First-principles data

aqueous [Ir(C2H3N3)(OH)(H2O)4]²⁺ (octahedral, singlet, ligand bound by 1 ring N, protonated at ring N; ligand, in any protonation state: 1,2,4-triazole) was studied in ωB97M-V/SMD//B3LYP-D4 with no outer waters, where its Ir–ligand Wiberg bond order (ring N donor) equals 0.53, its Ir–OH Wiberg bond index equals 0.58, its minimum Ir–water Wiberg bond order equals 0.28 and its max Wiberg BO for Ir–aqua bonds equals 0.39.